First-principles data

Calculations on Cd on Al's site in alpha-Al2O3 (space group R-3c) (charge 0, spin 1/2, about C1 symmetry, nucleus: O with 3 Al at 1.83 to 1.97 Å and 1 Cd at 2.03 Å, 4.11 Å from the atom with the most spin) with HSE yield a ¹⁷O isotropic hyperfine coupling constant of -28.9 MHz, an axial component of the ¹⁷O hyperfine tensor, (A∥ − A_iso)/2 of -38.3 MHz, an electric quadrupole interaction constant eQV_zz/h of O-17 of -4.46 MHz, an asymmetry parameter η of 0.62, a spin density integrated over the atom's Voronoi cell of 0.221 electrons and a PAW-sphere s spin population of the atom of 0.005 electrons. Calculations on an O atom (bonded to 3 Zn; 3.14 Å from the defect) at an O vacancy (charge 0; the missing O was bonded to 1 Ga and 3 Zn; nearest metals Zn at 1.6 Å, Ga at 1.6 Å, Zn at 2.4 Å, Zn at 2.4 Å and Ga at 3.2 Å) in non-crystalline Ga-Zn oxide of metal composition Ga:Zn = 1:5 with LAK on r2SCAN geometries (remark: such values missed their lab check; a learned potential made the glass) yield a ¹⁷O quadrupole coupling constant (C_Q) of 3.76 MHz. With r2SCAN+rVV10//rev-vdW-DF2, we obtain for SiH3 adsorbed on Ir(111) precovered with 1.9 hfac per nm² (1.61 nm² cell, hfac: hexafluoroacetylacetonate) (remark: the same calculation in rev-vdW-DF2 missed its lab check on clean surfaces; a bond is so stretched that an adsorbate may be little more than its pieces; an adsorbed state may be short-lived) a formation energy relative to SiH4(g) and H2(g) of -1.96 eV. With r²SCAN, we obtain for Ru on N's site in Ta4N5 (space group I4/m) (the lowest of the inequivalent sites, rich limits set by the pure elements or spontaneous vacancies, ignoring other compounds) (remark: not checked against measurements) a solution energy of Ru under Ta-rich conditions, relative to bulk Ru of 1.80 eV and a solution energy of Ru under N-rich conditions, relative to bulk Ru of 3.37 eV. With one-shot HSE06 on r2SCAN+rVV10 orbitals and geometries, we obtain for a free-standing (100) film of 6 cation layers cut from polar orthorhombic (Pca21) HfO2 (polar axis c, 1×2 cell, bare, doped with 1 N for O and 1 F for O per 51 Å² cell, dopants in the second cation layer) (remark: not checked against measurements; the doped film is only metastable; the k-mesh can miss a band edge) an ionisation potential of the dopant-side surface of 7.94 eV, an IE (face away from the dopants) of 8.36 eV, a surface electron affinity on the side of the slab closer to the dopants of 2.86 eV, an electron affinity of the far surface of 3.28 eV and a theoretical electronic band gap (counting any surface states) of 5.08 eV. Calculations on the reaction Sc(N(CH3)2)3* → Sc(CH3NCH2)(N(CH3)2)2* + H* on Al/Sc-terminated Al3Sc(111) precovered with 3.4 CH3CH(CH2)CH3 per nm² (in-plane cell area 2.03 nm²) with rev-vdW-DF2 yield a stretched C-H bond length in the TS geometry (bond breaking) of 1.79 Å, an absolute value of the transition-state imaginary frequency, frozen slab of 633 1/cm, a q_Bader(ads) at the TS of -0.59 e and a ΔE_ZPE‡ for the forward reaction of -0.11 eV. With HSE06 ΔSCF on r2SCAN+rVV10 geometries, we obtain for an O atom (in C4H12NO3Si; bonded to O and Si; accepting an H bond from O) of the adsorbed product of the step O-SiH2(NEt2)* + O3 → O-SiH(NEt2)(OOOH)* (earlier: SiH2(NEt2)2 binds at O-H and loses NEt2 as HNEt2) on (101) face of alpha-cristobalite SiO2 carrying 4.9 hydroxyls per square nanometre as single silanols (adsorption density 0.61 nm⁻²) (remark: its lab check passed, but had no case like this; the product may have lower forms; less sure, as electrons probably drifted into a level that the hole pulls down) an O 1s BE (vs. E_vac of the adsorbate-free surface, one-point calibration to experiment) of 538.96 eV and a XPS chemical shift of O 1s from the substrate component of 1.01 eV. Calculations on interstitial N in wurtzite ZnO (space group P63mc) (charge +1, 2 unpaired electrons, no free-carrier scattering, 1e20 defects/cm³, averaged over directions) with HSE06 (partly with r2SCAN force constants) + T-matrix and Boltzmann transport (remark: the same calculation in r2SCAN missed its lab check on dopants that give free carriers; the defect's scattering is probably a little low; leaves out scattering by the defect's spin or reorientation; from a small supercell, whose images affect the defect strongly) yield a lattice thermal conductivity κL at 200 K of 62.8 W m⁻¹ K⁻¹, a lattice thermal conductivity κL at 400 K of 29.6 W m⁻¹ K⁻¹ and a lattice thermal conductivity κL at 600 K of 18.9 W m⁻¹ K⁻¹. Calculations on gaseous XeF3 (name: xenon trifluoride) with binary-encounter-Bethe (BEB) theory on Hartree-Fock orbitals with an ωB97M-V threshold (remark: this method missed its lab check; its ionization threshold is unsure) yield a maximum total electron ionization cross section σ_max of 6.78 Å². With ωB97M-V/SMD//B3LYP-D4, we obtain for the second intermediate in the aqueous cleavage of the Si-O bond of Si(OH)3-OB(OH)3⁻ (a cluster model of borosilicate glass) by two HF (3 further explicit waters, etchant at 1 mol/L, its parts already together, associative path; at this point: adduct) a Si-O Wiberg bond order (bond to the leaving group) of 0.38, a net atomic charge of the silicon centre from intrinsic atomic orbitals of 1.92 e, a net atomic charge of the leaving O from IAO population analysis of -0.73 e and a Wiberg bond index of the newly formed Si–F bond of 0.51. With LDA on r2SCAN+rVV10 geometries, we obtain for a shorted metal-ferroelectric-metal structure of Pca2_1 Hf0.5Zr0.5O2(001) with Ti-terminated TiN(111) as top and bottom electrodes (8 cation planes thick, ordered alloy, rock-salt TiN strained to fit the film, single domain, polarization counted from cubic fluorite, with Al in place of all the outermost cations and 1/2 O removed for each outermost cation at its top interface, polarized away from the top interface) (remark: the same calculation in HSE06 missed its lab check; the film became distorted at an interface) a φBn at the interface where P points from the electrode into the film of 1.30 eV, an electron injection barrier at the electrode to which the polarization points of 0.26 eV, a hole Schottky barrier height with polarization pointing away from the interface of 2.66 eV and a depth of the valence-band maximum below the electrode Fermi level (P toward the interface) of 3.71 eV. With rev-vdW-DF2, we obtain for the bond scission step SiH2I2* → SiHI2* + H* on the Co/Si-terminated (100) facet of CoSi decorated with Co adatoms at 20.5 nm⁻² (in-plane cell area 1.17 nm²) (remark: this method missed its lab check on clean surfaces' barriers; the saddle is mainly another motion than the bond's breaking; it binds differently on the clean surface; the clean surface's value is doubtful; further bonds break past the saddle) a transition-state energy relative to that on the clean surface, both referenced to the gas phase of 0.50 eV. With r²SCAN, we obtain for a free-standing (100) nanofilm (thickness 1.73 nm) of tetragonal niobium arsenide (space group I4_1md, #109) (10-layer slab) (remark: magnetic here, unlike the bulk, perhaps spuriously; functionals differ widely on its moments) a DOS at EF of 0.293 states/(eV atom). Calculations on an In atom (neighbours O at 2.10, 2.12, 2.13, 2.15, 2.18 and 2.47 Å; nearest metal Ga at 3.04 Å) in amorphous indium gallium zinc oxide with an atomic ratio of In:Ga:Zn = 1:4:1 (non-defective cell, melt-quench realization 8) with r²SCAN (remark: not checked against measurements; a learned potential made the glass) yield an In 1s binding energy shift without final-state effects, relative to the In average in the defect-free film of -0.26 eV. Calculations on diffusion of the pair of substitutional Sb and a vacancy on Si sites along the coincidence interface of tetragonal WSi2(110) with Ti-terminated TiN(111) (matched at 4:9 surface cells, rotated by 0.2°, TiN strained by 1.2% and 0.4%) with r²SCAN (remark: this method missed its lab check; an idealized interface) yield a migration barrier along [-111] of 2.63 eV, an Em (in-plane, ⊥ [-111]) of 2.63 eV, a lowest-direction migration energy relative to bulk of 1.57 eV and a migration barrier in the easiest direction minus the bulk's, plus the segregation energy of 0.46 eV. With rev-vdW-DF2, we obtain for interstitial F at the coincidence interface of NiAl(110) with two sheets of graphene (one solute per 1.04 nm² of interface, 9:20 surface-cell match, rotation angle 30°, graphene under 0.8% and -1.2% in-plane strain) (remark: the same calculation in r2SCAN missed its lab check; an idealized interface, with no sites tried inside the graphene) a Rice-Wang strengthening energy per solute atom (negative if embrittling) with the solute on the graphene fracture surface of 2.64 eV. With PBEsol with a finer k-mesh on r2SCAN+rVV10 geometries, we obtain for a shorted metal-ferroelectric-metal structure of Pca2_1 Hf0.5Zr0.5O2(001) with Mo(110) as top and bottom electrodes (film of 8 cation layers, cation-ordered alloy, lattice-matched bcc Mo, sharp interfaces and one domain, cubic fluorite as the P = 0 reference, first metal plane of the top electrode made of Ru, P down, away from the top interface) (remark: the same calculation in HSE06 missed its lab check) a φBn at the interface where P points from the electrode into the film of 1.60 eV, an electron injection barrier at the electrode to which the polarization points of 1.28 eV, a hole Schottky barrier height with polarization pointing away from the interface of 2.43 eV and a depth of the valence-band maximum below the electrode Fermi level (P toward the interface) of 2.75 eV. With r²SCAN, we obtain for an O atom (bonded to 2 Ga and 1 Zn; 3.35 Å from the defect) at interstitial H (charge -1; as H on metal; nearest metals Zn at 1.7 Å, Ga at 2.0 Å, In at 2.2 Å, In at 2.3 Å and Zn at 2.9 Å) in amorphous indium gallium zinc oxide with an atomic ratio of In:Ga:Zn = 2:3:1 (remark: not checked against measurements; a learned potential made the glass; usually not the lowest form at this charge; without the cell's charged background, about 0.2 eV higher per unit of positive charge; with the core hole its sign may differ) an O 1s binding energy shift without final-state effects, relative to the O average in the defect-free film of 0.20 eV and an initial-state O 1s core-level shift (CLS) from the same atom's binding energy in the pristine structure of 0.10 eV. Calculations on HfSi2(s) formation via HfI4(g) + 4 SiH2Cl2(g) → HfSi2(s) + 2 SiI2(g) + 8 HCl(g) with rev-vdW-DF2 (remark: this method missed its lab check, putting depositions too far uphill) yield a reaction energy (electronic) of 9.02 eV, a ΔrG at 200 °C, pi = 1 bar for every gas of 5.71 eV, a ΔrG at 300 °C, pi = 1 bar for every gas of 5.07 eV and a ΔrG at 400 °C, pi = 1 bar for every gas of 4.42 eV. With rev-vdW-DF2, we obtain for the band of the symmetric Si-C stretch of CH3 bonded to Si (one mode per cell) at the reacting site after the step O-H* + SiMe3(NMe2) → O-SiMe3* + HNMe2 on hydroxylated monoclinic ZrO2(001), with 7.5 bridging OH per nm² (1.1 nm² cell) (remark: such values missed their lab check in r2SCAN+rVV10; the product may have lower forms) a harmonic vibrational wavenumber ν̃ of 602 1/cm. With r2SCAN molecular dynamics, we obtain for the recoil ejection of SiBr from the surface of Si(111), with one H on each top Si atom, then modified (H replaced by Br: 2.6 per nm²) (kick along the outward normal to the group SiBr as a whole, which has 3 Si-Si bonds to the surface and whose Si lies 2.25 Å below the highest atom, 1.15 nm² cell at 0 K) (remark: this method missed its lab check on differences between elements' cohesive energies; a weaker kick already tears the group apart; the threshold for a recoil of one of its atoms alone could be quite different) a threshold recoil energy Eth of 18.2 eV and a ratio of threshold recoil energy to frozen-atom removal energy of 2.90. Calculations on O vacancy in the vicinity of the a-SiO2/a-HfO2 interface (1.4 Å into the amorphous SiO2 from interface 2, total charge +1, reaction: H in the O vacancy → the vacancy + H on a nearby anion) with r2SCAN + harmonic transition-state theory (remark: one path at one site in one model; an end point may not be fully relaxed; may include a change elsewhere in the stack; more than one step, with one saddle converged; the reactants have a lower arrangement; only H's modes are counted; no tunnelling; not checked against measurements) yield a kH/kD for the forward reaction at 125 °C of 2.1 and a kH/kD for the forward reaction at 400 °C of 1.7. Calculations on an In atom (bonded to 4 O and 1 H; to 5 O without the defect; 1.84 Å from the defect) at an O vacancy with one H 2.6 Å away (charge -1; as H on metal; the missing O was bonded to 2 In and 1 Zn; the metals nearest to the vacant site are Zn at 1.7 Å, In at 1.7 Å, In at 1.9 Å, In at 3.2 Å and Zn at 3.7 Å) in amorphous In-Zn oxide (In:Zn = 1:2) with HSE06 on r2SCAN geometries (remark: such values missed their lab check, which had only other elements; a learned potential made the glass; metals trap two of the electrons, and in HSE06 such forms are almost never as stable as charge +1) yield a ¹¹⁵In NMR quadrupolar coupling parameter C_Q of -198 MHz. With B3LYP-D4/C-PCM, we obtain for the third TS of H2F3⁻-induced Si–N bond scission in aqueous Si(NH2)F2-NHSiH3 (a molecular model of silicon nitride) (3 further explicit waters, etchant at 1 mol/L, associative path; at this point: Si-O forms) a Si-N bond distance (bond to the leaving group) of 1.726 Å, a magnitude of the imaginary vibrational frequency of 87 1/cm, a Si-O distance (forming bond) of 2.737 Å and a ∠(forming bond, bond to LG) of 81 deg.